gas-phase dissociation ZrMe⁺ → Zr⁺ + CH3 by ωB97M-V//ωB97X-D3(BJ) (remark: not checked against measurements; an atom's spin-orbit lowering may be too small) -> ΔE of dissociation at 0 K 2.96 eV
amorphous InGaZnO$_4$ cooled from the melt at 3 K/ps, O atom (bonded to 1 In, 1 Ga and 1 Zn at 1.83 to 2.12 Å), undefected host, quenched structure no. 2 by HSE06 on r²SCAN geometries (remark: such values missed their lab check; a learned potential made the glass) -> ¹⁷O quadrupole coupling constant (C_Q) 3.65 MHz
gaseous Bi(OH), name: hydroxobismuth by ωB97X-D3(BJ) -> harmonic frequency ω_1 (of 3 modes, lowest first) 570 cm⁻¹, harmonic frequency ω_2 (of 3 modes, lowest first) 788 cm⁻¹, harmonic frequency ω_3 (of 3 modes, lowest first) 3882 cm⁻¹
gas-phase ZrF$_4$ + Si$_2$H$_6$ silylation product complex before separation into Zr(SiH$_3$)F$_3$ and SiH$_3$F, spin multiplicity 1 by r²SCAN-D4//ωB97X-D3(BJ) (remark: not checked against measurements) -> relative enthalpy at 298 K (vs. separated reactants) 67.3 kJ mol⁻¹
Si$_2$H$_6$ on Si-terminated MnP-type RhSi(011), axes b < a < c by detailed balance with unit sticking on rev-vdW-DF2 (remark: this method missed its lab check on binding energies; some starts fell apart, so it may be short-lived) -> log10 of the rate constant for desorption in s⁻¹ at 200 °C 8.1, log10 of the rate constant for desorption in s⁻¹ at 300 °C 9.7, log10 of the rate constant for desorption in s⁻¹ at 400 °C 10.8
gas-phase reaction Si2Cl6 → 2 SiCl3 by r²SCAN-D4//PBE0-D3(BJ) (remark: not checked against measurements) -> reaction enthalpy Δ$_r$H at T = 298 K 290.7 kJ mol⁻¹
Si(100)-(2×1), with one H on each dimer atom, reaction Si-H* + Si2H6 → Si-SiH3* + SiH4, 1.18 nm² cell, gas at 10 Pa by transition-state theory on r²SCAN+rVV10 (remark: this method missed its lab check on sticking probabilities) -> k$_B$ T² d ln k/dT for the reaction from the adsorbed state at 250 °C 2.12 eV, log10 of the forward prefactor in s⁻¹ at 250 °C, with the adsorbed state as the initial state 12.4, base-10 logarithm of the unimolecular rate constant from the adsorbed state in s⁻¹ at 250 °C -8.0, log10 of the reverse rate constant in s⁻¹ at 250 °C -10.1, log10 of the probability of reaction per gas-surface collision at 250 °C -21.3
YRuB2 (Pnma), r2SCAN structure, axes b < a < c by r²SCAN + SOC -> a-axis ρ₀λ figure of merit in the constant-mean-free-path approximation 24.4 ×10⁻¹⁶ Ω m², (ρ₀λ)_b, constant mean free path 21.6 ×10⁻¹⁶ Ω m², c-axis ρ₀λ figure of merit in the constant-mean-free-path approximation 26.1 ×10⁻¹⁶ Ω m², ρλ product (constant mean free path, from the direction-averaged conductivity) 23.9 ×10⁻¹⁶ Ω m²